Relaxed structures from a DFT study of these cases:
- an N vacancy with added H near the interface of Si3N4 on the polar faces of GaN
- an N vacancy near the interface of Si3N4 on the polar faces of GaN

They can include metastable forms and reference structures, such as a clean host or a free molecule. Learned potentials proposed many of the starting structures, and made any amorphous part.

A periodic cell (Ga75H22N145Si50, charge +1, net moment 1 μB), relaxed in r2SCAN:
292
Lattice="11.4786 0 0 -0.4415 11.4701 0 -0.2932 -0.2245 23.9293" pbc="T T T"
H 7.189 10.325 0.027
N 10.16 1.226 0.442
N 0.035 6.623 0.547
N 9.185 4.399 0.688
N 1.682 0.433 0.838
N 6.987 1.969 0.792
N 3.838 2.713 0.844
N 0.761 3.56 0.839
N 6.126 4.98 0.759
N 2.162 8.86 0.831
N 10.533 9.634 0.779
N 4.305 11.094 0.794
N 3.054 5.779 0.855
N 8.297 7.355 0.922
N 5.257 8.08 0.889
N 7.406 10.408 1.01
Ga 8.731 2.501 1.25
Ga 10.128 7.839 1.343
Ga 9.223 10.97 1.309
Ga 0.398 1.676 1.363
Ga 5.689 3.175 1.413
Ga 10.95 4.872 1.42
Ga 4.746 6.264 1.411
Ga 1.783 7.032 1.367
Ga 0.834 10.184 1.382
Ga 6.527 0.284 1.462
Ga 3.366 0.902 1.46
Ga 2.581 4.091 1.462
Ga 7.841 5.561 1.455
Ga 3.911 9.339 1.494
Ga 6.99 8.616 1.554
N 0.341 1.755 3.335
N 8.779 2.521 3.265
N 10.954 4.845 3.337
N 1.681 7.101 3.349
N 10.09 7.856 3.305
N 9.202 10.949 3.288
N 6.519 0.214 3.407
N 3.46 0.962 3.406
N 5.641 3.276 3.369
N 2.558 4.019 3.404
N 7.859 5.561 3.376
N 4.8 6.33 3.383
N 3.896 9.376 3.411
N 0.799 10.134 3.357
N 6.985 8.623 3.458
Ga 1.665 0.463 3.978
Ga 10.071 1.251 3.975
Ga 6.997 2.014 3.961
Ga 3.887 2.753 4.023
Ga 0.79 3.528 3.989
Ga 9.196 4.283 3.978
Ga 6.086 5.046 4.021
Ga 3.011 5.822 3.985
Ga -0.065 6.616 4.009
Ga 8.333 7.347 4.01
Ga 2.107 8.874 4.014
Ga 10.511 9.658 3.962
Ga 7.437 10.438 3.998
Ga 5.213 8.095 4.057
Ga 4.328 11.169 4.05
N 1.662 0.484 5.95
N 10.06 1.252 5.936
N 6.981 2.015 5.932
N 0.788 3.546 5.944
N 9.191 4.303 5.932
N 10.496 9.668 5.923
N 3.88 2.775 5.973
N 6.088 5.059 5.966
N 3 5.833 5.953
N -0.086 6.608 5.957
N 8.312 7.365 5.952
N 5.2 8.117 5.994
N 2.109 8.897 5.963
N 7.42 10.433 5.95
N 4.319 11.18 5.993
Ga 6.533 0.234 6.588
Ga 3.428 0.995 6.594
Ga 0.346 1.768 6.583
Ga 8.736 2.523 6.577
Ga 5.648 3.272 6.593
Ga 2.554 4.053 6.597
Ga 10.955 4.82 6.585
Ga 7.857 5.577 6.564
Ga 4.759 6.326 6.61
Ga 1.688 7.112 6.593
Ga 10.072 7.893 6.582
Ga 6.975 8.645 6.575
Ga 3.869 9.395 6.607
Ga 0.78 10.171 6.587
Ga 9.181 10.94 6.579
N 3.426 1.009 8.547
N 0.34 1.789 8.548
N 8.725 2.539 8.534
N 10.962 4.837 8.543
N 7.843 5.594 8.506
N 1.688 7.131 8.543
N 10.064 7.918 8.531
N 6.956 8.654 8.527
N 9.16 10.953 8.536
N 6.511 0.232 8.553
N 5.636 3.275 8.551
N 2.552 4.062 8.564
N 4.756 6.327 8.568
N 3.858 9.394 8.554
N 0.771 10.18 8.556
Ga 9.178 4.34 9.124
Ga -0.082 6.644 9.142
Ga 8.293 7.38 9.124
Ga 1.663 0.503 9.168
Ga 10.052 1.264 9.157
Ga 6.963 2.014 9.178
Ga 3.867 2.785 9.209
Ga 0.802 3.561 9.22
Ga 6.096 5.052 9.169
Ga 2.979 5.844 9.216
Ga 5.194 8.123 9.159
Ga 2.096 8.909 9.208
Ga 10.478 9.703 9.199
Ga 7.397 10.429 9.17
Ga 4.284 11.181 9.162
N 8.296 7.4 11.048
N 1.645 0.523 11.106
N 10.032 1.28 11.107
N 9.18 4.385 11.057
N 6.105 5.023 11.133
N -0.078 6.693 11.074
N 5.186 8.102 11.114
N 7.367 10.427 11.145
N 4.243 11.14 11.11
N 6.97 1.998 11.156
N 3.865 2.797 11.183
N 0.803 3.587 11.228
N 2.96 5.869 11.177
N 2.077 8.935 11.193
N 10.436 9.759 11.194
Ga 10.945 4.922 11.65
Ga 6.434 0.2 11.713
Ga 8.753 2.603 11.674
Ga 7.844 5.645 11.735
Ga 4.762 6.297 11.724
Ga 10.046 7.932 11.718
Ga 6.958 8.62 11.713
Ga 3.402 0.987 11.83
Ga 0.32 1.772 11.775
Ga 5.641 3.243 11.771
Ga 1.647 7.154 11.845
Ga 3.869 9.348 11.773
Ga 0.749 10.241 11.778
Ga 9.073 11.03 11.792
Ga 2.579 4.1 11.925
H 0.267 1.545 13.333
H 0.729 10.402 13.419
N 9.004 2.945 13.53
N 6.106 0.039 13.565
N 10.835 5.235 13.608
N 4.984 6.148 13.627
N 9.978 7.847 13.625
N 6.969 8.296 13.613
N 8.102 5.765 13.661
N 2.963 4.284 13.811
N 1.374 7.327 13.783
N 3.995 8.762 13.845
N 9.046 -0.039 13.891
N 5.607 3.149 13.89
H 0.043 4.582 14.005
H 6.581 3.428 14.074
Si 9.19 4.564 14.093
Si 8.394 7.42 14.163
Si 5.475 7.646 14.233
H 4.26 9.691 14.209
Si -0.23 6.891 14.286
H 0.45 2.69 14.369
Si 4.567 4.673 14.364
H 9.344 10.892 14.379
H 1.728 1.065 14.455
Si 5.72 1.368 14.637
Si 6.987 11.144 14.608
Si 8.903 1.683 14.662
Si 2.402 8.342 14.731
N 0.612 3.324 15.157
Si 1.092 10.269 15.232
N 7.349 1.358 15.29
Si 2.217 3.881 15.282
N 1.733 0.598 15.366
N 10.851 10.471 15.674
N 10.187 1.741 15.836
N 3.403 2.675 15.834
N 9.261 4.249 15.751
N 4.761 0.428 15.938
N 5.724 7.636 15.936
N 8.5 7.843 15.873
N 6.645 10.157 15.937
N -0.362 6.786 16.032
N 4.71 4.815 16.093
Si -0.091 0.645 16.232
Si 10.675 3.38 16.176
Si 3.167 1.103 16.318
H 9.103 5.019 16.39
N 1.974 5.22 16.41
N 2.854 7.927 16.356
Si 7.079 8.568 16.464
Si 9.833 7.567 16.923
Si 4.564 3.323 16.984
Si 4.458 7.874 17.006
N 1.443 10.099 17.038
Si 5.355 10.83 16.962
H 6.484 2.075 17.108
Si 3.468 5.38 17.231
Si 0.522 5.722 17.166
Si -0.225 10.133 17.35
N -0.368 4.162 17.61
N 4.33 9.541 17.579
N 5.723 2.349 17.733
Si 2.605 9.136 17.724
H 6.852 6.011 17.841
N 2.579 1.318 17.897
N -0.127 0.269 17.95
N 10.383 8.877 17.968
N 9.433 6.402 18.101
N 6.899 0.106 18.203
N 3.506 3.962 18.189
N 4.161 6.625 18.169
N 7.124 8.746 18.174
H 2.161 0.534 18.373
N 0.648 6.705 18.61
H 8.742 2.102 18.688
Si 7.96 5.954 18.807
Si 2.697 2.692 18.932
Si 7.411 10.336 18.911
Si 10.088 3.851 19.049
N 9.678 2.167 19.079
Si 5.925 1.249 19.178
N 8.383 4.386 19.345
Si 10.394 0.655 19.405
Si 10.603 6.475 19.391
N 2.167 8.795 19.411
N 9.026 10.641 19.5
Si 6.539 8.097 19.748
Si 10.149 9.26 19.667
Si 4.327 6.228 19.884
N 5.002 -0.117 19.964
N 1.343 2.987 19.973
Si 1.642 7.215 19.983
N 3.88 2.236 20.071
N 10.961 4.931 20.076
N 5.465 4.851 20.186
N 2.605 5.81 20.302
N 7.531 6.824 20.257
N 9.93 7.736 20.332
N 4.936 7.891 20.318
N 6.678 9.726 20.341
N 6.44 2.432 20.391
N 2.17 0.284 20.509
Si 7.143 4.004 20.454
Si 1.155 4.611 20.628
N 0.005 9.861 20.618
Si 1.751 10.026 20.633
Si 3.804 0.698 20.806
Si 4.927 3.317 20.765
Si 4.813 9.701 20.84
N 11.012 0.913 21.122
Si 1.154 1.563 21.063
H -0.358 10.683 21.118
Si 8.724 7.338 21.486
H 0.194 8.196 21.535
N 0.731 7.33 21.579
N 3.167 9.855 21.717
Si 7.292 10.067 21.942
N 8.388 0.26 22.141
N 7.375 4.281 22.185
N 0.791 4.799 22.33
N 8.236 8.716 22.33
N 4.518 3.611 22.407
N 9.569 5.993 22.364
N 5.559 10.133 22.428
H 7.582 0.803 22.478
N 4.098 0.926 22.476
Si 9.817 1.24 22.504
N 1.686 2.272 22.544
N 10.13 3.01 22.517
H 5.495 6.101 22.551
Si -0.145 6.207 22.665
Si 8.979 4.373 22.846
Si 5.789 4.706 22.941
Si 0.388 3.325 23.05
Si 4.076 10.819 22.983
Si 3.435 2.387 23.057
H 1.931 8.632 23.739
H 10.167 9.391 23.687
H 7.948 7.291 23.841
H 4.999 7.91 23.799

A periodic cell (Ga75H22N145Si50, charge +2), relaxed in r2SCAN:
292
Lattice="11.4786 0 0 -0.4415 11.4701 0 -0.2932 -0.2245 23.9293" pbc="T T T"
H 7.191 10.335 0.03
N 10.159 1.226 0.448
N 0.034 6.623 0.547
N 9.185 4.399 0.691
N 1.681 0.436 0.848
N 6.987 1.971 0.798
N 3.837 2.713 0.847
N 0.76 3.56 0.843
N 6.125 4.982 0.758
N 2.161 8.863 0.832
N 10.533 9.637 0.782
N 4.305 11.096 0.798
N 3.052 5.78 0.861
N 8.297 7.357 0.921
N 5.256 8.082 0.888
N 7.407 10.411 1.014
Ga 8.731 2.502 1.25
Ga 10.127 7.841 1.338
Ga 9.222 10.972 1.31
Ga 0.396 1.679 1.366
Ga 5.689 3.178 1.411
Ga 10.95 4.874 1.42
Ga 4.747 6.267 1.406
Ga 1.782 7.035 1.362
Ga 0.833 10.186 1.384
Ga 6.526 0.286 1.461
Ga 3.367 0.903 1.462
Ga 2.579 4.091 1.462
Ga 7.84 5.563 1.45
Ga 6.99 8.618 1.55
Ga 3.911 9.34 1.494
N 0.34 1.759 3.344
N 8.779 2.523 3.271
N 10.954 4.849 3.341
N 1.681 7.106 3.348
N 10.089 7.86 3.304
N 9.202 10.953 3.294
N 6.518 0.217 3.409
N 3.459 0.965 3.413
N 5.641 3.28 3.37
N 2.556 4.022 3.408
N 7.858 5.565 3.374
N 4.801 6.334 3.381
N 3.896 9.379 3.412
N 0.799 10.139 3.363
N 6.985 8.627 3.457
Ga 1.665 0.468 3.977
Ga 10.071 1.255 3.976
Ga 6.996 2.018 3.955
Ga 3.888 2.756 4.017
Ga 0.789 3.532 3.989
Ga 9.194 4.288 3.971
Ga 6.086 5.051 4.015
Ga 3.013 5.829 3.974
Ga -0.065 6.623 4.002
Ga 8.332 7.351 4.003
Ga 2.109 8.878 4.01
Ga 10.511 9.661 3.957
Ga 7.435 10.44 3.993
Ga 4.329 11.171 4.047
Ga 5.214 8.099 4.052
N 6.98 2.019 5.932
N 9.189 4.31 5.931
N 3.002 5.843 5.948
N 10.497 9.673 5.924
N 7.42 10.437 5.95
N 1.661 0.492 5.964
N 10.062 1.258 5.951
N 3.882 2.78 5.973
N 0.788 3.551 5.957
N 6.088 5.066 5.964
N -0.085 6.618 5.954
N 8.312 7.371 5.95
N 5.201 8.124 5.993
N 2.11 8.904 5.964
N 4.321 11.185 5.994
Ga 6.534 0.239 6.582
Ga 3.435 1.001 6.585
Ga 0.346 1.773 6.582
Ga 8.731 2.532 6.565
Ga 5.651 3.28 6.584
Ga 2.564 4.065 6.577
Ga 10.949 4.834 6.566
Ga 7.855 5.585 6.556
Ga 4.761 6.334 6.602
Ga 1.69 7.119 6.585
Ga 10.07 7.899 6.574
Ga 6.975 8.65 6.568
Ga 3.871 9.4 6.603
Ga 0.78 10.172 6.578
Ga 9.178 10.939 6.567
N 3.434 1.017 8.548
N 8.718 2.55 8.533
N 5.638 3.284 8.547
N 10.954 4.858 8.534
N 7.844 5.602 8.503
N 1.689 7.14 8.541
N 10.063 7.928 8.529
N 6.957 8.659 8.524
N 9.156 10.95 8.534
N 6.514 0.238 8.555
N 0.34 1.797 8.599
N 2.565 4.079 8.553
N 4.76 6.335 8.564
N 3.859 9.401 8.555
N 0.771 10.182 8.561
Ga 1.69 0.486 9.136
Ga 10.014 1.258 9.115
Ga 9.173 4.352 9.119
Ga -0.081 6.664 9.135
Ga 8.293 7.386 9.119
Ga 6.955 2.02 9.175
Ga 3.875 2.798 9.2
Ga 0.812 3.618 9.151
Ga 6.097 5.062 9.163
Ga 2.987 5.863 9.209
Ga 5.196 8.129 9.154
Ga 2.103 8.913 9.207
Ga 10.476 9.705 9.198
Ga 7.392 10.429 9.168
Ga 4.293 11.183 9.162
N 8.297 7.404 11.045
N 1.661 0.528 11.134
N 10.022 1.275 11.123
N 9.183 4.388 11.053
N 6.107 5.029 11.129
N -0.074 6.706 11.069
N 5.186 8.111 11.112
N 7.368 10.431 11.146
N 4.237 11.153 11.11
N 6.973 2.002 11.156
N 3.869 2.804 11.168
N 0.813 3.626 11.229
N 2.963 5.881 11.173
N 2.078 8.949 11.196
N 10.436 9.766 11.194
Ga 0.325 1.817 11.353
Ga 6.436 0.202 11.716
Ga 8.74 2.62 11.681
Ga 10.93 4.951 11.653
Ga 7.842 5.653 11.735
Ga 4.767 6.308 11.725
Ga 10.043 7.935 11.719
Ga 6.958 8.62 11.715
Ga 3.435 1.011 11.81
Ga 5.645 3.253 11.769
Ga 1.65 7.164 11.847
Ga 3.874 9.355 11.777
Ga 0.74 10.228 11.796
Ga 9.068 11.008 11.817
Ga 2.61 4.119 11.924
H 3.462 1.016 13.39
H 0.727 10.432 13.418
N 9.05 2.934 13.527
N 6.11 0.037 13.567
N 10.841 5.243 13.606
N 4.986 6.147 13.625
N 9.978 7.851 13.624
N 6.971 8.292 13.611
N 8.108 5.759 13.659
N 2.972 4.276 13.804
N 1.375 7.335 13.781
N 3.997 8.765 13.844
N 9.055 -0.051 13.89
N 5.605 3.138 13.888
H 0.056 4.596 13.997
H 6.578 3.416 14.077
Si 9.201 4.564 14.094
Si 8.395 7.419 14.167
Si 5.478 7.645 14.236
H 4.264 9.691 14.217
H 0.437 2.693 14.344
Si -0.228 6.901 14.29
Si 4.575 4.672 14.366
H 9.342 10.877 14.393
H 1.778 1.059 14.477
Si 5.719 1.36 14.646
Si 6.988 11.136 14.609
Si 8.905 1.677 14.665
Si 2.408 8.339 14.734
N 0.616 3.313 15.123
N 7.355 1.355 15.287
Si 2.228 3.872 15.276
Si 1.098 10.261 15.265
N 1.723 0.596 15.382
N 9.264 4.236 15.747
N 10.854 10.459 15.687
N 10.205 1.729 15.818
N 3.403 2.668 15.835
N 4.763 0.421 15.941
N 5.726 7.632 15.936
N 8.501 7.839 15.874
N 6.647 10.153 15.937
N -0.361 6.785 16.031
N 4.707 4.81 16.091
Si 10.68 3.37 16.171
Si -0.094 0.629 16.255
Si 3.171 1.099 16.331
H 9.101 4.999 16.395
N 1.97 5.209 16.396
N 2.854 7.921 16.355
Si 7.081 8.564 16.469
Si 9.832 7.561 16.928
Si 4.564 3.32 16.988
Si 4.46 7.867 17.007
Si 5.359 10.823 16.971
H 6.492 2.081 17.12
N 1.446 10.091 17.051
Si 3.461 5.376 17.23
Si 0.523 5.717 17.164
Si -0.224 10.12 17.369
N -0.356 4.149 17.6
N 4.332 9.534 17.578
N 5.721 2.345 17.735
Si 2.61 9.126 17.736
H 6.856 6.003 17.839
N 2.579 1.312 17.903
N -0.125 0.26 17.963
N 10.38 8.867 17.977
N 9.437 6.388 18.098
N 6.896 0.102 18.206
N 3.5 3.958 18.186
N 4.156 6.619 18.168
N 7.124 8.741 18.176
H 2.174 0.526 18.39
N 0.651 6.699 18.606
H 8.713 2.102 18.772
Si 7.961 5.945 18.808
Si 2.699 2.687 18.938
Si 7.408 10.332 18.917
Si 10.09 3.842 19.046
N 9.682 2.16 19.07
Si 5.916 1.244 19.185
N 8.386 4.377 19.345
Si 10.392 0.648 19.418
Si 10.606 6.467 19.391
N 2.167 8.788 19.417
N 9.024 10.635 19.505
Si 10.145 9.252 19.677
Si 6.539 8.089 19.752
Si 4.327 6.219 19.886
N 4.999 -0.128 19.966
N 1.348 2.979 19.979
Si 1.643 7.206 19.986
N 3.892 2.225 20.063
N 10.967 4.922 20.069
N 5.466 4.843 20.183
N 2.606 5.802 20.302
N 7.532 6.816 20.256
N 9.929 7.725 20.333
N 4.935 7.883 20.318
N 6.677 9.718 20.344
N 6.446 2.424 20.393
N 2.17 0.278 20.511
Si 7.145 3.998 20.456
Si 1.159 4.604 20.632
N 0.003 9.854 20.622
Si 1.75 10.02 20.641
Si 3.804 0.689 20.81
Si 4.931 3.31 20.768
Si 4.812 9.692 20.845
N 11.012 0.905 21.129
Si 1.154 1.556 21.069
H -0.359 10.677 21.124
Si 8.723 7.328 21.488
H 0.194 8.189 21.534
N 0.731 7.323 21.577
N 3.166 9.85 21.723
Si 7.293 10.06 21.945
N 8.388 0.254 22.144
N 7.374 4.278 22.186
N 0.79 4.793 22.331
N 8.238 8.708 22.331
N 4.517 3.607 22.407
N 9.57 5.985 22.364
N 5.559 10.126 22.432
H 7.581 0.798 22.472
N 4.098 0.923 22.478
Si 9.816 1.235 22.51
N 1.685 2.267 22.549
N 10.129 3.005 22.52
H 5.492 6.099 22.547
Si -0.145 6.202 22.665
Si 8.979 4.368 22.848
Si 5.788 4.705 22.939
Si 4.077 10.816 22.986
Si 3.435 2.384 23.06
Si 0.386 3.321 23.052
H 1.931 8.639 23.74
H 10.169 9.396 23.69
H 7.947 7.296 23.84
H 4.997 7.914 23.798

A periodic cell (Ga75H22N145Si50), relaxed in r2SCAN:
292
Lattice="11.4786 0 0 -0.4415 11.4701 0 -0.2932 -0.2245 23.9293" pbc="T T T"
H 7.199 10.325 0.026
N 10.163 1.226 0.439
N 0.037 6.624 0.545
N 9.187 4.4 0.686
N 1.686 0.433 0.834
N 6.99 1.968 0.789
N 3.839 2.713 0.841
N 0.764 3.561 0.836
N 6.129 4.98 0.757
N 2.166 8.861 0.831
N 10.537 9.635 0.779
N 4.308 11.094 0.792
N 3.057 5.781 0.851
N 8.301 7.356 0.922
N 5.261 8.081 0.89
N 7.411 10.409 1.01
Ga 8.734 2.5 1.252
Ga 10.132 7.84 1.347
Ga 9.228 10.971 1.312
Ga 0.402 1.677 1.363
Ga 5.693 3.175 1.413
Ga 10.952 4.873 1.421
Ga 4.75 6.265 1.413
Ga 1.786 7.033 1.368
Ga 0.838 10.185 1.386
Ga 6.53 0.284 1.463
Ga 3.369 0.903 1.461
Ga 2.584 4.093 1.462
Ga 7.844 5.561 1.456
Ga 3.915 9.34 1.497
Ga 6.995 8.618 1.557
N 0.347 1.757 3.331
N 8.785 2.522 3.263
N 10.959 4.847 3.335
N 1.686 7.103 3.347
N 10.096 7.858 3.306
N 9.208 10.951 3.288
N 6.524 0.216 3.406
N 3.465 0.964 3.404
N 5.647 3.277 3.367
N 2.563 4.021 3.401
N 7.864 5.563 3.374
N 4.805 6.331 3.381
N 3.901 9.377 3.411
N 0.805 10.136 3.356
N 6.991 8.626 3.459
Ga 1.671 0.466 3.985
Ga 10.078 1.254 3.981
Ga 7.004 2.016 3.968
Ga 3.892 2.754 4.027
Ga 0.796 3.529 3.994
Ga 9.201 4.284 3.983
Ga 6.092 5.048 4.025
Ga 3.016 5.824 3.99
Ga -0.059 6.617 4.014
Ga 8.339 7.348 4.015
Ga 2.112 8.876 4.02
Ga 10.518 9.661 3.97
Ga 7.444 10.44 4.006
Ga 5.219 8.097 4.062
Ga 4.334 11.172 4.056
N 1.67 0.488 5.948
N 10.07 1.255 5.934
N 6.991 2.017 5.934
N 0.795 3.548 5.941
N 9.199 4.304 5.931
N 10.504 9.672 5.926
N 3.888 2.778 5.971
N 6.096 5.062 5.966
N 3.007 5.837 5.953
N -0.079 6.611 5.957
N 8.32 7.367 5.954
N 5.208 8.12 5.995
N 2.115 8.901 5.965
N 7.431 10.437 5.953
N 4.327 11.183 5.994
Ga 6.542 0.237 6.597
Ga 3.433 0.998 6.605
Ga 0.355 1.77 6.6
Ga 8.749 2.523 6.591
Ga 5.656 3.274 6.6
Ga 2.56 4.055 6.606
Ga 10.964 4.82 6.595
Ga 7.866 5.578 6.571
Ga 4.766 6.329 6.617
Ga 1.694 7.116 6.602
Ga 10.081 7.897 6.591
Ga 6.984 8.649 6.583
Ga 3.876 9.399 6.615
Ga 0.788 10.179 6.602
Ga 9.192 10.948 6.595
N 3.434 1.015 8.547
N 0.355 1.791 8.546
N 8.743 2.539 8.54
N 10.97 4.838 8.541
N 7.853 5.598 8.509
N 1.695 7.136 8.547
N 10.074 7.922 8.535
N 6.966 8.66 8.53
N 9.176 10.963 8.544
N 6.522 0.235 8.555
N 5.65 3.277 8.55
N 2.56 4.066 8.56
N 4.764 6.331 8.569
N 3.866 9.397 8.556
N 0.78 10.19 8.563
Ga 9.19 4.341 9.135
Ga 8.303 7.384 9.131
Ga 1.668 0.52 9.216
Ga 10.086 1.275 9.211
Ga 6.98 2.017 9.188
Ga 3.874 2.792 9.214
Ga 6.105 5.055 9.173
Ga 2.983 5.843 9.223
Ga -0.075 6.641 9.152
Ga 5.203 8.127 9.165
Ga 2.101 8.917 9.218
Ga 10.49 9.709 9.211
Ga 7.415 10.438 9.181
Ga 4.291 11.188 9.17
Ga 0.81 3.552 9.259
N 1.679 0.53 11.134
N 10.064 1.291 11.14
N 9.187 4.389 11.063
N 6.114 5.028 11.133
N -0.075 6.7 11.081
N 8.303 7.404 11.053
N 5.197 8.106 11.117
N 7.386 10.428 11.15
N 4.256 11.147 11.107
N 6.978 2.002 11.159
N 3.875 2.804 11.173
N 0.815 3.605 11.217
N 2.974 5.876 11.179
N 2.085 8.935 11.201
N 10.448 9.762 11.201
Ga 6.449 0.2 11.71
Ga 8.782 2.596 11.681
Ga 10.966 4.91 11.65
Ga 7.855 5.646 11.736
Ga 4.768 6.298 11.726
Ga 10.056 7.94 11.722
Ga 6.968 8.628 11.718
Ga 3.416 1.002 11.812
Ga 5.645 3.245 11.765
Ga 1.653 7.153 11.845
Ga 3.878 9.356 11.765
Ga 0.76 10.268 11.774
Ga 9.097 11.057 11.799
Ga 2.564 4.093 11.92
Ga 0.372 1.769 12.158
H 3.608 1.027 13.399
H 0.747 10.386 13.437
N 8.947 2.956 13.544
N 6.107 0.012 13.558
N 10.826 5.232 13.611
N 4.988 6.142 13.629
N 9.979 7.849 13.631
N 6.966 8.3 13.619
N 8.096 5.775 13.665
N 2.957 4.292 13.81
N 1.371 7.324 13.787
N 3.993 8.758 13.848
N 9.031 -0.038 13.902
N 5.591 3.136 13.882
H 0.029 4.572 14.004
H 6.569 3.399 14.07
Si 9.176 4.567 14.096
Si 8.393 7.424 14.162
Si 5.472 7.643 14.232
H 4.261 9.688 14.208
H 0.454 2.687 14.31
Si -0.233 6.885 14.283
H 1.591 1.08 14.434
Si 4.56 4.665 14.359
H 9.337 10.903 14.384
Si 5.682 1.345 14.608
Si 6.977 11.141 14.61
Si 8.878 1.683 14.664
Si 2.395 8.345 14.731
N 0.599 3.306 15.151
Si 1.073 10.274 15.205
N 7.315 1.351 15.286
Si 2.199 3.872 15.269
N 1.685 0.609 15.356
N 10.833 10.46 15.667
N 10.156 1.739 15.849
N 3.388 2.675 15.834
N 9.259 4.259 15.756
N 4.733 0.415 15.93
N 5.716 7.632 15.939
N 8.495 7.845 15.876
N 6.632 10.153 15.94
N -0.365 6.784 16.034
N 4.71 4.806 16.092
Si -0.103 0.645 16.207
Si 10.671 3.374 16.164
Si 3.133 1.1 16.296
H 9.12 5.033 16.393
N 1.97 5.214 16.408
N 2.845 7.927 16.358
Si 7.071 8.566 16.461
Si 9.831 7.568 16.92
Si 4.552 3.312 16.975
Si 4.449 7.873 17.005
N 1.436 10.107 17.03
Si 5.338 10.829 16.953
H 6.461 2.053 17.088
Si 3.466 5.372 17.223
Si 0.517 5.714 17.16
Si -0.232 10.135 17.338
N -0.376 4.157 17.607
N 4.322 9.539 17.583
N 5.712 2.336 17.726
Si 2.594 9.14 17.713
H 6.844 6.013 17.842
N -0.139 0.268 17.939
N 2.568 1.315 17.89
N 10.385 8.876 17.968
N 9.428 6.404 18.101
N 6.894 0.101 18.199
N 3.505 3.958 18.19
N 4.156 6.619 18.166
N 7.12 8.741 18.174
H 2.139 0.533 18.358
H 8.762 2.095 18.626
N 0.643 6.698 18.61
Si 7.955 5.954 18.804
Si 2.688 2.688 18.923
Si 7.406 10.333 18.905
Si 10.083 3.848 19.042
N 9.667 2.164 19.086
Si 5.925 1.246 19.168
N 8.377 4.385 19.341
Si 10.391 0.652 19.393
Si 10.598 6.473 19.387
N 2.16 8.794 19.407
N 9.02 10.637 19.5
Si 6.534 8.095 19.745
Si 10.147 9.259 19.662
Si 4.321 6.226 19.877
N 4.998 -0.115 19.963
N 1.334 2.986 19.968
Si 1.637 7.213 19.976
N 3.863 2.24 20.076
N 10.952 4.928 20.075
N 5.461 4.851 20.185
N 2.6 5.809 20.301
N 7.527 6.823 20.257
N 9.928 7.735 20.331
N 4.931 7.889 20.316
N 6.673 9.724 20.338
N 6.43 2.431 20.384
Si 7.138 4 20.448
N 2.166 0.282 20.509
Si 1.148 4.61 20.622
N 0 9.859 20.62
Si 1.746 10.024 20.629
Si 3.799 0.699 20.803
Si 4.919 3.317 20.758
Si 4.809 9.701 20.834
N 11.008 0.913 21.117
Si 1.15 1.563 21.058
H -0.363 10.684 21.117
Si 8.721 7.338 21.482
H 0.191 8.196 21.534
N 0.729 7.33 21.578
N 3.163 9.853 21.715
Si 7.289 10.066 21.937
N 8.385 0.258 22.143
N 7.375 4.276 22.181
N 0.788 4.798 22.326
N 8.232 8.715 22.329
N 4.518 3.61 22.405
N 9.566 5.993 22.364
N 5.556 10.131 22.425
H 7.583 0.798 22.49
N 4.095 0.924 22.474
Si 9.817 1.238 22.499
N 1.684 2.272 22.54
N 10.129 3.009 22.516
H 5.497 6.098 22.549
Si -0.146 6.208 22.663
Si 8.979 4.372 22.844
Si 5.79 4.703 22.938
Si 0.387 3.325 23.047
Si 4.074 10.817 22.98
Si 3.434 2.386 23.054
H 1.935 8.634 23.739
H 10.173 9.392 23.687
H 7.953 7.295 23.841
H 5.004 7.912 23.8
